Computed values

DFT-r2SCAN gives orthorhombic Mg₂In₂I₃BrCl₂ (Fmmm, No. 69) (remark: doubtful: the cell and its end members may not have kept one structure) an E_mix (ref. MgInBr₂Cl and MgInI₂Cl, both P4/mmm) of 6.499 meV atom⁻¹.